DFT results

SiH$_{3}$ adsorbed on the Co (0001) facet / rev-vdW-DF2 / shortest bond from adsorbate Si to surface Co: 2.23 Å / shortest bond from adsorbate H to surface Co: 1.58 Å / longest Si-H bond length within the adsorbate: 1.76 Å
adsorbed SiH$_{3}$ on clean CoSi$_{2}$(111) with a Si–Co–Si triple layer as the outermost layer, not dissociated, surface concentration 0.91E14 cm-2 / RPBE / shortest bond from adsorbate Si to surface Co: 2.26 Å
SiFI(ads) on CoSi(100) with Co/Si termination / rev-vdW-DF2 / shortest bond from adsorbate Si to surface Co: 2.21 Å / shortest bond from adsorbate Si to surface Si: 2.65 Å / shortest bond from adsorbate I to surface Co: 2.61 Å / shortest bond from adsorbate I to surface Si: 3.11 Å / F-Si bond length within the adsorbate: 1.62 Å / Si-I bond length within the adsorbate: 2.77 Å